trigonal Bi₂AcLi₂Cs in No. 164
functional: r²SCAN+rVV10
electron band mass: 0.50 m_e

rhombohedral Re₂ScBa₄O₁₂ in No. 166
functional: r2SCAN
Re-projected spin moment magnitude from a calculation with spin-orbit coupling: 0.19 Bohr magnetons
net spin magnetisation including spin-orbit coupling: 0.93 μB per formula unit

triclinic WBi₁₄O₂₄ in No. 1
functional: r2SCAN
mean Bader charge on bismuth atoms: 1.92 e
mean Bader charge on tungsten atoms: 2.86 e
mean Bader charge on oxygen atoms: -1.24 e

V4W5Mo2 in C2/m
functional: r2SCAN
reflectance at 450 nm: 56 %
reflectance at 550 nm: 56 %
reflectance at 633 nm: 58 %
reflectance at 650 nm: 59 %